Computed values

| Crystal | Case | Functional | Remark | Result |
|---|---|---|---|---|
| Ni in place of one Rh atom 4.3 Å below the Rh(111) surface | - | RPBE on rescaled rev-vdW-DF2 geometries | the same calculation in rev-vdW-DF2 missed its lab check on pure metals | energy change on replacing one Rh with Ni (solid Rh and ferromagnetic solid Ni reservoirs) 0.25 eV |
| Ag in place of one Mo atom 4.0 Å below the stepped Mo(321) surface | - | r²SCAN+rVV10 on rescaled rev-vdW-DF2 geometries | the same calculation in rev-vdW-DF2 missed its lab check on pure metals | Ag_Mo defect formation energy with chemical potentials from solid Ag and solid Mo 1.98 eV |
| Ni substituting for one Cu atom at a depth of 4.1 Å in Cu(111) | - | rev-vdW-DF2 | this method missed its lab check on pure metals | energy change on replacing one Cu with Ni (solid Cu and ferromagnetic solid Ni reservoirs) -0.07 eV |
| P substituting for one Ru atom at a depth of 0.7 Å in Ru(101̄0) | structural relaxation displaces phosphorus from the site | r²SCAN+rVV10 on rescaled rev-vdW-DF2 geometries | the same calculation in rev-vdW-DF2 missed its lab check on pure metals | ΔE for host + PH₃(g) → host with P in place of one Ru + 3/2 H₂(g) + Ru(s) -1.55 eV; segregation energy relative to the equivalent site 4.6 Å below the surface (negative if this site is favored) -2.02 eV |
| substitutional W at a lattice site 2.2 Å below the stepped Ir(211) surface | - | BEEF-vdW on rescaled rev-vdW-DF2 geometries | the same calculation in rev-vdW-DF2 missed its lab check on pure metals | W_Ir defect formation energy with chemical potentials from solid W and solid Ir -1.37 eV; segregation energy relative to the equivalent site 4.6 Å below the surface (negative if this site is favored) -0.33 eV |
| one copper atom incorporated on the silicon sublattice of NiSi at 1.6 Å below the Ni/Si-terminated (010) face | axes chosen so that b < a < c | rev-vdW-DF2 | this method missed its lab check on pure metals | Cu_Si defect formation energy with chemical potentials from solid Cu and solid Si 1.30 eV; segregation energy relative to the equivalent site 5.0 Å below the surface (negative if this site is favored) 0.04 eV |
| Pt substituting for one W atom at a depth of 4.6 Å in W(100) | - | rev-vdW-DF2 | this method missed its lab check on pure metals | Pt_W defect formation energy with chemical potentials from solid Pt and solid W 0.74 eV |
| Ru in place of one Si atom 4.4 Å below the Si-terminated tetragonal MoSi2(112) surface | Ru relaxes off the site | r²SCAN+rVV10 on rescaled rev-vdW-DF2 geometries | the same calculation in rev-vdW-DF2 missed its lab check on pure metals | Ru_Si defect formation energy with chemical potentials from solid Ru and solid Si 2.71 eV |